{"compound": "triclinic Ba₂LaO₆Ru", "space_group": "P-1", "system": "ruthenium-site cobalt, 1-in-4 replacement", "method": "BLYP", "remark": "not the ground state; doubtful: it includes the strain energy of another functional's geometry", "ΔE_sub [eV]": 1.85}
{"compound": "orthorhombic Ag₃Al₄AuSr₂", "space_group": "C222", "system": "aluminum-site silicon (site 2 of 3), 1-in-12 replacement", "method": "r2SCAN+SOC", "ΔE_sub [eV]": 0.32}
{"compound": "NiAl2", "space_group": "I4/mmm", "system": "Zn substituting for Al (10-fold site), 1 in 20", "method": "MACE-MPA-0 (machine-learned potential)", "ΔE_sub [eV]": 0.84}
{"compound": "triclinic B₂Ga₂P₃Sb", "space_group": "P1", "system": "phosphorus-site selenium (site 2 of 6), 1-in-12 replacement", "method": "r²SCAN", "remark": "doubtful", "ΔE_sub [eV]": 1.18}
{"compound": "tetragonal HfNi₂Si₂", "space_group": "I4/mmm", "system": "silicon-site germanium, 1-in-18 replacement", "method": "HSE", "ΔE_sub [eV]": 0.68}
{"compound": "rhombohedral BaO₃Ti", "system": "titanium-site cadmium, 1-in-7 replacement", "method": "GGA-PBEsol", "ΔE_sub [eV]": 9.60}
{"compound": "orthorhombic MoS₈SnW₂", "space_group": "Pmm2", "system": "tungsten-site tantalum (site 1 of 2), 1-in-4 replacement", "method": "HSE06+D3(BJ)", "ΔE_sub [eV]": -1.19}
{"compound": "tetragonal Hf₄MoPd", "space_group": "P4/mmm", "system": "hafnium-site yttrium (next to 9 Hf, 1 Mo and 4 Pd), 1-in-16 replacement", "method": "MACE-MPA-0 (machine-learned potential)", "ΔE_sub [eV]": 0.26}
{"compound": "A15 IrNb₃", "system": "iridium-site gallium, 1-in-8 replacement", "method": "DFT-LDA", "remark": "doubtful: it includes the strain energy of another functional's geometry", "ΔE_sub [eV]": 0.65}
{"compound": "monoclinic Li₈Pb₃", "space_group": "C2/m", "system": "lead-site cadmium (14-fold site), 1-in-9 replacement", "method": "r2SCAN+SOC", "remark": "doubtful: it includes the strain energy of another functional's geometry", "ΔE_sub [eV]": 0.69}
{"compound": "Nb4Mo3Ru7", "space_group": "P2/m", "system": "Ta substituting for Mo (8-fold site), 1 in 6", "method": "r²SCAN", "ΔE_sub [eV]": -1.28}
{"compound": "orthorhombic Cd₃SSe₃Zn", "space_group": "Amm2", "system": "zinc-site antimony, 1-in-4 replacement", "method": "HSE", "ΔE_sub [eV]": 3.32}
{"compound": "GaInO₃ II", "system": "indium-site gadolinium, 1-in-6 replacement", "method": "MACE-MPA-0 (machine-learned potential)", "ΔE_sub [eV]": -4.49}
{"compound": "kesterite-type Cu₂GeTe₄Zn", "system": "tellurium-site tin, 1-in-16 replacement", "method": "r2SCAN+SOC", "remark": "doubtful: it includes the strain energy of another functional's geometry", "ΔE_sub [eV]": 1.40}
{"compound": "monoclinic AlCa₂GaIr₂", "space_group": "C2/c", "system": "iridium-site gold, 1-in-8 replacement", "method": "PET-OMat-S (machine-learned potential)", "ΔE_sub [eV]": -0.19}
{"compound": "Ca2Au2PSb", "space_group": "P3m1", "system": "S substituting for Sb, 1 in 9", "method": "GGA-PBEsol", "remark": "doubtful", "ΔE_sub [eV]": -0.29}